Simulation summary

Compound & Space group & Functional & Remark & Result \\
\hline
CsCaTlF4 & I4mm & r2SCAN meta-GGA & - & hole mass (harmonic mean over directions) 1.716 m_e \\
TlInCd$_2$F$_4$Cl$_2$ & I4mm & mTASK & - & hole mass (harmonic mean over directions) 0.963 m_e \\
LuScCu$_2$O$_2$Se$_2$ & P4mm & r2SCAN meta-GGA & doubtful & hole mass (harmonic mean over directions) 0.604 m_e \\
CdZn2S2Te & P3m1 & TASK & - & hole mass (harmonic mean over directions) 0.335 m_e \\
ZnAl$_2$SnN$_4$ (zinc aluminum tin nitride) & Pm & DFT (PBEsol) & - & hole mass (harmonic mean over directions) 0.494 m_e; shear modulus (Hill average) 86.15 GPa; Young's modulus (Hill average) 221.4 GPa; Poisson's ratio (Hill average) 0.285; longitudinal speed of sound in a polycrystal 7.472 km/s \\
BeHgZn2S4 & I-42m & r2SCAN meta-GGA & - & hole mass (harmonic mean over directions) 0.540 m_e \\
Pb$_2$ZnO$_2$I$_2$ & C2/m & DFT-LDA & - & hole mass (harmonic mean over directions) 0.818 m_e; shear modulus (Hill average) 21.56 GPa; Young's modulus (Hill average) 55.19 GPa; Poisson's ratio (Hill average) 0.280 \\
ScInZn2Rh2O8 & C2/m & vdW-DF2 & - & hole mass (harmonic mean over directions) 1.926 m_e \\
Ba$_2$CdSe$_2$F$_2$ & P$\bar{4}$m2 & DFT-LDA & - & hole mass (harmonic mean over directions) 0.765 m_e; shear modulus (Hill average) 27.34 GPa; Young's modulus (Hill average) 70.87 GPa; elastic constant C11 106.7 GPa; elastic constant C12 32.58 GPa \\
GaScAl$_3$N$_5$ (gallium scandium aluminum nitride) & P1 & DFT-LDA & doubtful & hole mass (harmonic mean over directions) 2.299 m_e \\
ScGaAl$_2$N$_4$ (scandium gallium aluminum nitride) & R3m & SOGGA & - & hole mass (harmonic mean over directions) 0.752 m_e; shear modulus (Hill average) 52.57 GPa; Young's modulus (Hill average) 143.8 GPa; elastic constant C11 314.7 GPa; elastic constant C12 124.4 GPa \\
AgAuGa$_2$Se$_4$ (silver gold gallium selenide) & P2/m & PBEsol+D3 & - & hole mass (harmonic mean over directions) 0.540 m_e; shear modulus (Hill average) 6.26 GPa; Young's modulus (Hill average) 16.63 GPa; highest zone-centre vibration of the computed cell 288.5 cm⁻¹; energy of mixing from AuGaSe2 and AgGaSe2 in the P42/m structure 1.838 meV/atom; Poisson's ratio (Hill average) 0.328 \\
CaMgTe2 & R-3m & DFT-LDA & - & hole mass (harmonic mean over directions) 0.313 m_e; shear modulus (Hill average) 28.52 GPa; Young's modulus (Hill average) 71.63 GPa; elastic constant C11 84.57 GPa; elastic constant C12 28.86 GPa \\
Co$_3$IrSb$_4$TeSe$_3$ & R3 & DFT (PBEsol) & - & hole mass (harmonic mean over directions) 0.351 m_e; shear modulus (Hill average) 83.44 GPa; Young's modulus (Hill average) 204.9 GPa; elastic constant C11 237.3 GPa; elastic constant C12 68.74 GPa; elastic constant C13 76.99 GPa \\
Lu$_2$Y$_2$GaN$_5$ (lutetium yttrium gallium nitride) & R$\bar{3}$m & optB88-vdW & doubtful: the cell isn't fully relaxed & hole mass (harmonic mean over directions) 0.501 m_e \\
MgScGaS$_4$ (magnesium scandium gallium sulfide) & Imma & DFT (PBEsol) & - & hole mass (harmonic mean over directions) 0.425 m_e; shear modulus (Hill average) 36.21 GPa; Young's modulus (Hill average) 94.50 GPa; Poisson's ratio (Hill average) 0.305; longitudinal speed of sound in a polycrystal 6.350 km/s \\